Simulation summary

| Crystal | System | Method | Average length of the stretching bonds [Å] |
|---|---|---|---|
| α-cristobalite SiO₂(101) with a single-silanol density of 4.9 nm⁻² | band of the symmetric C-H stretch of CH3 bonded to Si (3 modes per cell) at the reacting site before the step O-SiMe3* + SiH2(NEt2)2 → O-SiH2(NEt2)* + SiMe3(NEt2) (earlier: SiMe3(NMe2) binds at O-H and loses NMe2 as HNMe2), computational cell 1.6 nm² in area | DFT-PBEsol | 1.104 |